Simulation summary

When HgZn2Se3 (Imm2) is calculated with r2SCAN+rVV10, the G is 23 GPa and the E is 61 GPa. We ran DFT (r2SCAN) on Cs3KGe (I-43m, no. 217) and found that its density ρ is 2.17 g/cm³, its decomposition energy ΔEd (compound minus competing phases) is 51 meV/atom, its cohesive energy per atom is 1.44 eV atom⁻¹ and its total density of states (TDOS) at EF is 0.79 per eV per atom. When the (11-20) surface of Sb2SeS2 (R3m) is calculated with r2SCAN+rVV10, the surface energy σ is 0.4 J/m². When GaGeCN(11-20) (P3m1, no. 156) is calculated with DFT (r2SCAN), the surface energy σ is 2.2 J/m².